Simulation summary

* NaUO₃ (sodium uranate(V)) in Pnma: r2SCAN+U rms atomic displacement of sodium per Cartesian direction at 298 K 0.126 Å, rms atomic displacement of uranium per Cartesian direction at 298 K 0.059 Å, rms atomic displacement of oxygen per Cartesian direction at 298 K 0.100 Å